DFT results

r²SCAN gives K₂TaNbO₆ (Fm-3m, cubic) (remark: doubtful: it includes the strain energy of another functional's geometry) a formation energy referenced to the Pm-3m phases of KNbO₃ and KTaO₃ of 0.426 meV per atom.